First-principles data

Within r²SCAN, a neutral Sb vacancy in cubic Pt1 S1 Sb1 (P213, cubic) (simulation box of 24 atoms) is found to have a mean outward relaxation of the nearest neighbours around the defect of 0.076 Å and a maximum change in position of a host atom of 0.094 Å. Within r²SCAN, a neutral Mg vacancy in trigonal Mg1 Sr1 Zn1 (P31m, trigonal) (27-site supercell, all Δμ = 0 relative to the elemental phases) is found to have an E_form of 0.81 eV. Within PBEsol, hexagonal Co3 Si1 U2(10-10) surface (P63/mmc, hexagonal) (t_film = 13.1 Å) is found to have a work function of 3.52 eV. cubic Ca1 Cu3 O12 Si4 (Im-3, cubic) was studied in r²SCAN, where its formation energy from the elements equals -2.23 eV per atom. Within optB88-vdW, the (001) surface of Pd2Au2AgCu2 (C2/m) (11.8 Å film) (remark: doubtful: it includes the strain energy of another functional's geometry) is found to have a surface energy of 1.46 J m-2. monoclinic In6 Mg6 Sr1 (C2/m, monoclinic) was studied in r²SCAN, where its D(E) averaged from about 0.4 eV below to about 0.4 eV above EF equals 0.357 states/eV per atom. Within v2-sregTM, hexagonal Fe1 Pt5(10-10) surface (P-62m, hexagonal) (t_film = 16.5 Å) is found to have a work function of 5.22 eV. Within r²SCAN, neutral Te on the Sc site (5-fold site) in rhombohedral P3 S1 Sc8 Te3 (R-3m, rhombohedral) (30-site supercell, all Δμ = 0 relative to the elemental phases) is found to have an E_form of -1.18 eV. Within SevenNet-l3i5 (machine-learned potential), BaNiGa3 (I4mm) is found to have a V/N of 21.3 Å³/atom. Within r²SCAN, substitutional As on the Ga site in D019 Fe3Ga (1 out of 6) is found to have a D(E) averaged from about 0.4 eV below to about 0.4 eV above EF of 0.589 states/eV per atom, a spin polarisation in the vicinity of the Fermi level of -40.32 %, a net spin magnetic moment per cell of 45.4 Bohr magnetons and a maximum local spin moment of 2.673 Bohr magnetons. Within r²SCAN+rVV10, the (100) surface of Nb2Co2In (P4/mbm) (3.5 Å film) is found to have a work function of 4.22 eV. Neutral interstitial Cs in rhombohedral Ag3 Cs3 P2 (R-3m, rhombohedral) (simulation box of 32 atoms) was studied in HSE06, where its computed maximum bandgap in the neighbourhood of the Fermi energy equals 1.946 eV and its computed E_LUMO − E_HOMO equals 0.000 eV. Cd substituting for Mg (next to 4 In and 8 Mg) in Mg6InAl (P4/mmm) (1 in 24) was studied in MS1 (remark: doubtful: it includes the strain energy of another functional's geometry), where its ΔE_sub equals -0.11 eV. Within r²SCAN+SOC, Au substituting for Cu in SrCu2O3 (Cmmm) (1 in 12) (remark: doubtful: it includes the strain energy of another functional's geometry) is found to have a ΔE_sub of 1.66 eV. Within HSE06, substitutional Mn on the Cd site (site 2 of 3) in trigonal Cd1 Mg1 S2 (P3m1, trigonal) (1 out of 9) is found to have a computed maximum bandgap in the neighbourhood of the Fermi energy of 2.686 eV, a computed E_LUMO − E_HOMO of 2.686 eV, a net spin magnetic moment per cell of 5 Bohr magnetons and a maximum local spin moment of 4.465 Bohr magnetons. ScNbCo2Sb2 (Pmn21) was studied in r²SCAN, where its computed maximum bandgap in the neighbourhood of the Fermi energy equals 0.943 eV and its computed E_LUMO − E_HOMO equals 0.943 eV. Within PBEsol, Cd substituting for Si in hexagonal diamond Si (P63/mmc) (1 in 48) (remark: doubtful) is found to have a ΔE_sub of 2.13 eV. Within r²SCAN, monoclinic Ir1 V9(0 1 0) surface (C2/m, monoclinic) (t_film = 4.2 Å) is found to have a work function of 4.70 eV. Within PET-MAD-S 1.6 (machine-learned potential), La substituting for Sr in SrCa2Ga2 (I4/mmm) (1 in 5) is found to have a ΔE_sub of -0.11 eV. Substitutional Sn on the Cu site (site 3 of 3) in eta2-AlCu (1 out of 15) was studied in PBEsol (remark: doubtful), where its ΔE_sub equals 2.60 eV. Within rVV10, a two-dimensional structure of monoclinic S4 Te1 Zr1 (P2/m, monoclinic) (3-layer stack) is found to have an electron affinity χ of 5.07 eV. Within rev-vdW-DF2, rhombohedral Ni4 Ru1 Si10 (R-3m, rhombohedral) (remark: doubtful: it includes the strain energy of another functional's geometry) is found to have a formation energy from the elements of -0.33 eV per atom. Within HISS, monoclinic Ag1 Co1 Y4 (C2/c, monoclinic) is found to have a computed energy gap of 0.00 eV. tetragonal Mn1 Sn4 Te5(1 1 0) surface (I4, tetragonal) (t_film = 20.7 Å) was studied in PBEsol (remark: not the ground state), where its valence band maximum below the vacuum level equals 4.07 eV.